Calculated properties

crystal; space group; system; theory; remark; result
dissociation of adsorbed BF into adsorbed B and F on Mo(321); -; -; RPBE//rev-vdW-DF2; -; barrier height from the adsorbed reactant to the transition state 0.69 eV
amorphous Ta36Si54N10; -; melt-quenched; r2SCAN on PBEsol geometries; a learned potential made the glass; g(EF) 0.39 states/(eV atom)
alpha-quartz silica; P3221, no. 154; B interstitial, charge +2, spin 1/2, about C1 symmetry, nucleus: O with 2 Si at 1.61 to 1.62 Å, 3.14 Å from the atom with the most spin; PBEsol on HSE06 geometries; this charge is never the stable one; "a_iso(¹⁷O) -17.2 MHz; A_dip(¹⁷O) (A∥ = A_iso + 2A_dip) -2.11 MHz; electric quadrupole interaction constant eQV_zz/h of O-17 -5.07 MHz; site spin magnetisation (Voronoi-cell integration) 0.025 electrons"
amorphous In-Ga-Zn oxide (In:Ga:Zn = 1:3:2); -; "Ga atom (bonded to 4 O; 2.74 Å from the defect) at an O vacancy (charge 0; the missing O was bonded to 2 In and 1 Ga; nearest metals Ga at 1.6 Å, In at 1.7 Å, In at 2.2 Å, Zn at 2.7 Å and Ga at 2.7 Å)"; DFT-r2SCAN; "such values missed their lab check; a learned potential made the glass"; "⁷¹Ga QCC (C_Q) 20.5 MHz; asymmetry ηQ of the quadrupole coupling tensor 0.77"
L12 NbZn3; -; -; r2SCAN + spin-orbit coupling; not checked against measurements; "λep 0.189; electron–phonon transport coupling parameter 0.227; ω_log 18.5 meV"
SiGe; F-43m, no. 216; Si recoil, one 22.6 eV recoil event along [1 1 0.17] in a 144-atom cell at 0 K, 4-fold coordinated by Ge, launched 28° from the vector to a bonded neighbour, initial line of flight passing 0.5 Å from the Si atom 3.9 Å ahead; r2SCAN molecular dynamics; -; "PKA displacement at t = 415.27 fs 4.96 Å; PKA displacement at t = 622.54 fs 4.31 Å; PKA displacement at t = 931.57 fs 4.26 Å"
aqueous conversion of [Ce(C3H3O4)(OH)(H2O)6]²⁺ (square antiprismatic, singlet, ligand bound by 1 carboxyl O, protonated at carboxyl O) to [Ce(C3H2O4)(H2O)7]²⁺ (tricapped trigonal prismatic, singlet, ligand bound by 2 carboxyl O); -; "balanced by liquid water; ligand, in any protonation state: malonate"; PBE0-D3(BJ)/SMD//B3LYP-D4 with no outer waters; not checked against measurements; ΔG⦵ at 25 °C 20.3 kJ mol⁻¹
beta-silicon nitride; -; Mg on the Si site adjacent to Mg on the Si site, charge -2, C1 symmetry, local vibrational mode: the highest of 2 found about its light atoms, mostly of atoms other than the defect's Mg; HSE06 at r2SCAN's lattice; "the defect has a further local mode, which wasn't calculated; further local modes may be missing"; harmonic vibrational frequency 1258 cm⁻¹